With DFT (PBEsol), we obtain for orthorhombic HfO4Sn (Cmmm) (under biaxial strain of -2.25% in the (001) plane) a theoretical VBM–CBM gap of 2.47 eV.
With r2SCAN meta-GGA, we obtain for KSbCrO4 (R-3) a magnetic moment of 0.43 Bohr magnetons per atom.
Calculations on tetragonal Cu2IN (I-4m2) (P = 4 GPa) with DFT (PBE) yield a DOS within ~0.2 eV of E_F of 0.645 states/eV per atom and a Fermi-surface average of v_F of 3.540 10⁵ m/s.
With r2SCAN meta-GGA, we obtain for tetragonal Mo2N (dimolybdenum nitride) (I41/amd) a lattice constant a of 4.263 Å, a c-axis length of 7.926 Å, a density of 9.497 g/cm3, an avg. NN distance r_NN of 2.092 Å, a shortest N nearest-neighbour distance of 2.092 Å and a longest center-to-vertex distance in the N coordination polyhedron of 2.134 Å. As measured, it has a = 4.21, c = 8.06 Å (tetragonal) and a density of 9.3 g/cm³ (β, tetragonal).
With DFT (PBE), we obtain for cubic ordered In0.75Ga0.25Sb (P-43m) (remark: doubtful; without LO-TO splitting) a highest phonon wavenumber at q = 0 (without LO–TO splitting) of 179 1/cm.
With PET-MAD-S 1.6 (machine-learned potential), we obtain for 27R-SiC (R3m) a ΔE_f of -0.34 eV per atom. Measurements on SiC (phase not stated) find a formation enthalpy of -15.2 kcal/mol.
With rSCAN, we obtain for Cu3Au-type TiZn3 (same cell size and shape as VZn3) a magnetic moment of 0.06 Bohr magnetons per atom.
Calculations on orthorhombic ordered NbW0.5Mo0.5 (Pmm2) (under biaxial strain of +1% in the (001) plane) with DFT (PBE) yield a lattice constant a of 3.260 Å, a b-axis lattice constant of 4.612 Å, a c-axis length of 9.074 Å, a density of 11.33 g/cm3, an avg. NN distance r_NN of 2.768 Å and a shortest Nb nearest-neighbour distance of 2.777 Å.
With DFT (PBEsol), we obtain for CaCo2ZrO6 (R32) (at 4.5 GPa) a volume strain ε_V of -1.993 %.
With PET-OMat-S (machine-learned potential), we obtain for cubic CoMnNi2 (F-43m) a volume per atom of 11.4 Å^3/atom.
Calculations on tetragonal Ga2Th (I41/amd) (under biaxial strain of -0.8% in the (001) plane) with r2SCAN meta-GGA (remark: without LO-TO splitting) yield a highest phonon wavenumber at q = 0 (without LO–TO splitting) of 264 1/cm.
With DFT (PBEsol), we obtain for V3Zn (Pmm2) a density of 6.884 g/cm3, a lattice constant a of 2.378 Å, a b-axis lattice constant of 4.451 Å, a c-axis length of 4.972 Å and an average distance from the V site to its 12 nearest neighbors of 2.668 Å.